{"formula": "β-silicon nitride", "case": "nearest-neighbor Ti_Si–C_Si pair, charge 0, atom: N with 1 C at 1.47 Å, 1 Si at 1.75 Å and 1 Ti at 1.92 Å, 1.5 Å from the defect", "xc": "PBEsol ΔSCF on r2SCAN geometries", "remark": "such values missed their lab check", "core-level N 1s binding-energy shift (relative to the same site in the perfect crystal) [eV]": -0.05, "core-level N 1s binding-energy shift (relative to the mean over N's sites in the perfect crystal) [eV]": -0.34}
{"formula": "bare C54-TiSi2(001)", "case": "N atom (in C8H24N4Ta; bonded to 2 C and Ta; N-C 1.44 to 1.46 Å, N-Ta 2.04 Å) of reacted Ta(NMe2)5 (split into C8H24N4Ta (on Si and Ti) and C2H6N (on Ti)), coverage 0.64 per nm²", "xc": "PBEsol ΔSCF on r2SCAN+rVV10 geometries", "remark": "not checked against measurements; the thin slab distorts; the surface is metastable, as it has a lower form; other products may be lower", "core-level N 1s binding-energy shift (relative to N bonded to 2 C and Ta in gaseous Ta(NMe2)5, a mean over 5 such atoms, after adding the adsorbate-free surface's work function) [eV]": -0.69}
{"formula": "Si₃N₄ on polar GaN surfaces", "case": "N atom (bonded to 1 H at 1.04 Å, 1 N at 1.52 Å and 2 Si at 1.93 to 1.96 Å; 1.5 Å from the defect's centre; 2.2 Å into the amorphous Si3N4 from the interface at the Ga face (0001) of GaN) at an N dangling bond (backed by two Si and one Ga) (charge +1; 1.4 Å into the amorphous Si3N4 from the interface at the Ga face (0001) of GaN) in a stack", "xc": "r2SCAN ΔSCF on HSE06 geometries", "remark": "atoms' shifts narrowly missed their lab check; one small model of the interface", "core-level N 1s binding-energy shift (relative to the same atom without the defect) [eV]": 3.17}
{"formula": "Si(001)–Si₃N₄ interface", "case": "N atom (bonded to 3 Si at 1.75 to 1.77 Å; 2.2 Å from the defect's centre; 4.4 Å into the amorphous Si3N4 from the interface) at interstitial H (charge -1; 4.6 Å into the amorphous Si3N4 from the interface) in a stack", "xc": "r2SCAN ΔSCF on HSE06 geometries", "remark": "atoms' shifts narrowly missed their lab check; one small model of the interface", "core-level N 1s binding-energy shift (relative to the same atom without the defect) [eV]": -0.38}
{"formula": "silanol-terminated SiO₂ (α-cristobalite, (101) face) with 4.9 single ≡Si–OH sites per nm²", "case": "N atom (bonded to 2 C and Mg; accepting an H bond from O; one of 4 alike) of intact adsorbed bis(N,N'-diisopropylacetamidinato)magnesium, coverage 0.61 per nm²", "xc": "HSE06 ΔSCF on r2SCAN+rVV10 geometries", "remark": "not checked against measurements; at best metastable, as a reacted form is lower", "core-level N 1s binding-energy shift (relative to N bonded to 2 C and Mg in gaseous Mg(iPr-amd)2) [eV]": 0.47}
{"formula": "(2×1)-reconstructed Si(100) surface with one Si–OH and one Si–H per dimer, all Si–OH on the same side of the row", "case": "N atom (in a molecule with no bond to the surface; bonded to H and 2 C; accepting an H bond from O, donating an H bond to O) of intact adsorbed HNMe2, coverage 0.85 per nm²", "xc": "HSE06 ΔSCF on r2SCAN+rVV10 geometries", "remark": "not checked against measurements; the surface is metastable, as it has a lower form", "core-level N 1s binding-energy shift (relative to N bonded to H and 2 C in gaseous HNMe2) [eV]": -0.63}
{"formula": "monoclinic HfO2", "sg": "P21/c", "case": "Ti on Hf's site next to interstitial N, charge +3, atom: N with 3 O at 1.40 to 1.44 Å, 1 Ti at 2.29 Å and 2 Hf at 2.84 to 2.88 Å, part of the defect", "xc": "r2SCAN ΔSCF", "remark": "such values missed their lab check", "core-level N 1s binding-energy shift (relative to N on O's site at charge -1) [eV]": 9.63, "initial-state part of the N 1s shift (relative to N on O's site at charge -1) [eV]": 9.03, "final-state (screening) part of the N 1s shift (relative to N on O's site at charge -1) [eV]": 0.60}
{"formula": "O-covered Mo(110) (0.50 ML, threefold sites, 2×1)", "case": "N atom (bonded to 2 C and Hf, and to Mo of the surface; one of 2 alike) of intact adsorbed HfCp(NMe2)3, coverage 0.89 per nm²", "xc": "RPBE ΔSCF on r2SCAN+rVV10 geometries", "remark": "not checked against measurements; at best metastable, as a reacted form is lower", "core-level N 1s binding-energy shift (relative to N bonded to 2 C and Hf in gaseous HfCp(NMe2)3, a mean over 3 such atoms, after adding the adsorbate-free surface's work function) [eV]": 0.24}
{"formula": "alpha-gallium nitride", "case": "Ag_Ga, charge -2, atom: N with 3 Ga at 1.86 to 1.87 Å and 1 Ag at 2.26 Å, 2.3 Å from the defect", "xc": "PBEsol ΔSCF on r2SCAN geometries", "remark": "such values missed their lab check", "core-level N 1s binding-energy shift (relative to the perfect crystal) [eV]": -1.66}
{"formula": "hydroxylated wurtzite ZnO(0001), with 5.6 bridging OH per nm²", "case": "N atom (in C6H18HfN3; bonded to 2 C and Hf, and to Zn of the surface; one of 2 alike) of the adsorbed product of the step O-H* + Hf(NMe2)4 → O-Hf(NMe2)3* + HNMe2, coverage 0.92 per nm²", "xc": "HSE06 ΔSCF on r2SCAN+rVV10 geometries", "remark": "not checked against measurements; the slab has an unscreened polarization field; the product may have lower forms", "core-level N 1s binding-energy shift (relative to N bonded to 2 C and Hf in gaseous Hf(NMe2)4) [eV]": -1.83}
{"formula": "Ag(111) (clean surface)", "case": "N atom (in H3N2; bonded to 2 H and N, and to Ag of the surface) of the adsorbed product of the step N2H4 → NHNH2* + H* (N2H4 dissociates at a bond to H), coverage 0.87 per nm²", "xc": "r2SCAN ΔSCF on r2SCAN+rVV10 geometries", "remark": "not checked against measurements; the product may have lower forms", "core-level N 1s binding-energy shift (relative to N bonded to 2 H and N in gaseous N2H4, after adding the adsorbate-free surface's work function) [eV]": -1.65, "initial-state part of the N 1s shift (relative to N bonded to 2 H and N in gaseous N2H4, after adding the adsorbate-free surface's work function) [eV]": 1.69, "final-state (screening) part of the N 1s shift (relative to N bonded to 2 H and N in gaseous N2H4, after adding the adsorbate-free surface's work function) [eV]": -3.34}
{"formula": "Cu(111) (clean surface)", "case": "N atom (in a molecule with no bond to the surface; bonded to 3 C) of intact adsorbed NEt3, coverage 1.14 per nm²", "xc": "PBEsol ΔSCF on r2SCAN+rVV10 geometries", "remark": "not checked against measurements; a charge-transfer final state, so the main line may lie higher", "core-level N 1s binding-energy shift (relative to N bonded to 3 C in gaseous NEt3, after adding the adsorbate-free surface's work function) [eV]": -0.42}